GeBi2SeTe3 [Imm2] / r2SCAN / volume: 33.5 A^3/atom